DFT results

Crystal; System; Functional; Remark; Frozen-atom removal energy (to take neutral Cl far away with every atom frozen) [eV]
dimerized Si(100) (2×1) carrying 5.1 Cl atoms/nm² on former H sites of an adlayer of one H per dimer atom; recoil ejection of Cl from the surface, kick along the outward normal to the Cl atom, which has 1 Cl-Si bond to the surface and is outermost, 1.18 nm² cell at 0 K; r²SCAN+rVV10 on r²SCAN geometries; the same calculation in r2SCAN missed its lab check on differences between elements' cohesive energies; 4.21